Simulation summary

formula  symmetry  method  result
Ba2YCu3O7  Pmmm  DFT (r2SCAN)  interband imaginary permittivity ε″ at 0.5 eV 7.1; interband imaginary permittivity ε″ at 0.75 eV 4.2; interband imaginary permittivity ε″ at 1 eV 8.8; interband imaginary permittivity ε″ at 1.25 eV 7.9; interband imaginary permittivity ε″ at 1.5 eV 5.8; interband imaginary permittivity ε″ at 2 eV 3.4
CoNi  C2/m, monoclinic  DFT (r2SCAN)  interband imaginary permittivity ε″ at 3 eV 14; interband imaginary permittivity ε″ at 5 eV 4.0
Ti6GeSi2  P-62m, hexagonal  DFT (r2SCAN)  interband imaginary permittivity ε″ at 3 eV 17; interband imaginary permittivity ε″ at 5 eV 8.4
Fe5Co3  P4/mmm, tetragonal  DFT (r2SCAN)  interband imaginary permittivity ε″ at 0.5 eV 16; interband imaginary permittivity ε″ at 0.75 eV 34; interband imaginary permittivity ε″ at 1 eV 29; interband imaginary permittivity ε″ at 1.25 eV 22; interband imaginary permittivity ε″ at 1.5 eV 19; interband imaginary permittivity ε″ at 2 eV 20
La2AgSn8  P4/mmm  DFT (r2SCAN)  interband imaginary permittivity ε″ at 3 eV 12; interband imaginary permittivity ε″ at 5 eV 5.9
TbBi  Fm-3m  r²SCAN+rVV10  interband imaginary permittivity ε″ at 3 eV 13; interband imaginary permittivity ε″ at 5 eV 9.1
Mg2NiIn8  P4/mmm, tetragonal  DFT (r2SCAN)  interband imaginary permittivity ε″ at 3 eV 7.9; interband imaginary permittivity ε″ at 5 eV 1.9
La2Au2Al3  C2/m, monoclinic  DFT (r2SCAN)  interband imaginary permittivity ε″ at 0.5 eV 77; interband imaginary permittivity ε″ at 0.75 eV 56; interband imaginary permittivity ε″ at 1 eV 39; interband imaginary permittivity ε″ at 1.25 eV 33; interband imaginary permittivity ε″ at 1.5 eV 27; interband imaginary permittivity ε″ at 2 eV 19
Ti2MnPtSb2  R3m, rhombohedral  DFT (r2SCAN)  interband imaginary permittivity ε″ at 3 eV 16; interband imaginary permittivity ε″ at 5 eV 10
Ta4Nb5Rh  P4/mmm, tetragonal  DFT (r2SCAN)  interband imaginary permittivity ε″ at 3 eV 17; interband imaginary permittivity ε″ at 5 eV 17
Ho  R-3m  DFT (r2SCAN)  interband imaginary permittivity ε″ at 0.5 eV 49; interband imaginary permittivity ε″ at 0.75 eV 33; interband imaginary permittivity ε″ at 1 eV 28; interband imaginary permittivity ε″ at 1.25 eV 25; interband imaginary permittivity ε″ at 1.5 eV 25; interband imaginary permittivity ε″ at 2 eV 19
YRuRh2C  P4/mmm, tetragonal  DFT (r2SCAN)  interband imaginary permittivity ε″ at 0.5 eV 16; interband imaginary permittivity ε″ at 0.75 eV 15; interband imaginary permittivity ε″ at 1 eV 19; interband imaginary permittivity ε″ at 1.25 eV 18; interband imaginary permittivity ε″ at 1.5 eV 20; interband imaginary permittivity ε″ at 2 eV 25
Ti5Ge2Sb  I4/mcm, tetragonal  DFT (r2SCAN)  interband imaginary permittivity ε″ at 0.5 eV 56; interband imaginary permittivity ε″ at 0.75 eV 32; interband imaginary permittivity ε″ at 1 eV 25; interband imaginary permittivity ε″ at 1.25 eV 21; interband imaginary permittivity ε″ at 1.5 eV 19; interband imaginary permittivity ε″ at 2 eV 18
rock-salt SnP  -  DFT (r2SCAN)  interband imaginary permittivity ε″ at 3 eV 21; interband imaginary permittivity ε″ at 5 eV 4.6
NiTe  R3m, rhombohedral  DFT (r2SCAN)  interband imaginary permittivity ε″ at 3 eV 9.4; interband imaginary permittivity ε″ at 5 eV 7.5
Sc2Cu2Ga3  Cmcm, orthorhombic  DFT (r2SCAN)  interband imaginary permittivity ε″ at 0.5 eV 73; interband imaginary permittivity ε″ at 0.75 eV 50; interband imaginary permittivity ε″ at 1 eV 29; interband imaginary permittivity ε″ at 1.25 eV 20; interband imaginary permittivity ε″ at 1.5 eV 21; interband imaginary permittivity ε″ at 2 eV 21